formula, space group, system, functional, remark, result
Cu3MgCo4O12, Im-3, -, r²SCAN+U, -, reflectivity at 450 nm 33 %; reflectivity at 550 nm 37 %; reflectivity at 633 nm 32 %; reflectivity at 650 nm 32 %
AsRbS3Tl, "C2/m, no. 12", -, r²SCAN+rVV10, -, average QTAIM charge of Rb 0.82 e; average QTAIM charge of Tl 0.58 e; average QTAIM charge of As 0.95 e; average QTAIM charge of S -0.78 e
CSbTi4, "C2/c, no. 15", -, DFT-r2SCAN, -, average volume of titanium atoms by Bader partitioning 13.0 Å^3; average volume of carbon atoms by Bader partitioning 14.6 Å^3; average volume of antimony atoms by Bader partitioning 28.4 Å^3
Co2Ta2Ti5Zn, "P4/mbm, no. 127", -, DFT-r2SCAN, -, (ρλ)_max (worst transport axis) 50.7 ×10⁻¹⁶ Ω m²
MgMoN2, "P63/mmc, no. 194", -, r²SCAN shifted to the HSE06 gap, -, long-wavelength refractive index 3.23; high-frequency dielectric constant 10.4; refractive index at 589 nm 3.61; static electronic birefringence 0.772; birefringence at 589 nm 1.138; direct absorption edge (α = 1 μm⁻¹) 2.39 eV
N3TaYZr, "P21/m, no. 11", -, DFT-r2SCAN, "metallic, and in good metals electrons carry most of the heat", K/G 1.66; longitudinal sound velocity v_L 6.96 km/s; transverse sound velocity 4.03 km/s; mean acoustic wave velocity 4.47 km/s; Debye temperature 575 K; minimum lattice contribution to the thermal conductivity 1.6 W m⁻¹ K⁻¹
gadolinium oxyhydroxide, "P21/m, no. 11", 155Gd Mössbauer spectroscopy, DFT-r2SCAN, -, isomer shift δ at the Gd site referred to a source embedded in SmPd3 0.52 mm/s; Gd quadrupole coupling constant -1.59 mm/s; V_zz(Gd) -3.60 ×10²¹ V/m²; asymmetry parameter of the electric field gradient at Gd 0.11
O6PdSr2Y, "Fm-3m, no. 225", -, DFT-r2SCAN, -, magnetic moment at the Pd site 0.33 μB; magnetic moment at the O site 0.10 μB
Cl4KTl, "I41/a, no. 88", -, r²SCAN+rVV10, -, ΔE_hull 0.0 meV/atom; atomisation energy per atom 2.84 eV per atom; ρ_calc 3.62 g/cm3; formation enthalpy with spin-orbit coupling -1.414 eV per atom
FeO10P2Ti2, "P21/c, no. 14", -, r²SCAN+U, -, shear modulus 46.9 GPa; tensile modulus 122 GPa; transverse contraction ratio 0.30; ρ_calc 3.54 g/cm3; bulk modulus (K) 90.7 GPa; elastic anisotropy index Aᵁ 0.78
Sc2FeGe2, C2/m, -, DFT-r2SCAN, -, largest spin magnetic moment in an atom-centered sphere 2.29 μB
HMoO2, "P21/m, no. 11", -, r²SCAN+U+rVV10, -, Néel temperature 116 K; mean-field critical temperature 234 K; Curie–Weiss θ -285 K; energy span of the magnon dispersion 43 meV; maximum magnon propagation speed 18 km/s; smallest spin wave velocity 3.2 km/s
F6Hg3Se2Sn, "P-3m1, no. 164", -, r²SCAN+rVV10, -, formation energy -1.7 eV per atom
LaY3Mg2, P4/mmm, -, DFT-r2SCAN, -, elastic constant C11 58.9 GPa; elastic constant C12 21.9 GPa; elastic constant C13 32.0 GPa; elastic constant C33 43.5 GPa; elastic constant C44 36.3 GPa; elastic constant C66 34.1 GPa
GaSe8Zr4, "R-3m, no. 166", -, r²SCAN+rVV10, -, interband ε_2 at 3 eV 6.3; interband ε_2 at 5 eV 9.7
ScZrSi2, Amm2, -, DFT-r2SCAN, -, average QTAIM charge of Sc 1.47 e; average QTAIM charge of Zr 1.32 e; average QTAIM charge of Si -1.39 e
Al2EuTe4, "P4/nbm, no. 125", -, r²SCAN+rVV10, -, volume per atom 32 Å³ per atom
FeMn3, "P4/mmm, no. 123", -, DFT-r2SCAN, -, average QTAIM charge of Mn 0.12 e; average QTAIM charge of Fe -0.36 e
Au2Br8Ca, "I422, no. 97", -, r²SCAN+rVV10 shifted to the HSE06 gap, -, long-wavelength refractive index 2.53; high-frequency dielectric constant 6.39; refractive index at 589 nm 3.16; static electronic birefringence 0.455; birefringence at 589 nm 1.818; direct absorption edge (α = 1 μm⁻¹) 1.51 eV
Rb2Ag4S3, C2/m, -, DFT-r2SCAN, -, K/G 2.66; longitudinal sound velocity v_L 3.20 km/s; transverse sound velocity 1.60 km/s; mean acoustic wave velocity 1.80 km/s; Debye temperature 185 K; minimum lattice contribution to the thermal conductivity 0.43 W m⁻¹ K⁻¹
MnRhS4, "P21/c, no. 14", -, DFT-r2SCAN, -, shear modulus 126 GPa; tensile modulus 300 GPa; transverse contraction ratio 0.19; ρ_calc 5.57 g/cm3; bulk modulus (K) 162 GPa; elastic anisotropy index Aᵁ 0.32
Ca2Ge4IrPt3, "P-4m2, no. 115", -, DFT-r2SCAN, -, electronic density of states at the Fermi level N(E_F) 0.31 per eV per atom
Ca2InNRu, "P4/mmm, no. 123", -, DFT-r2SCAN, -, (ρλ)_max (worst transport axis) 22.1 ×10⁻¹⁶ Ω m²
CaFeMnSi2, "I-4m2, no. 119", -, DFT-r2SCAN, -, shortest Fe–Si distance 2.41 Å; shortest Mn–Si distance 2.41 Å; shortest Ca–Si distance 3.06 Å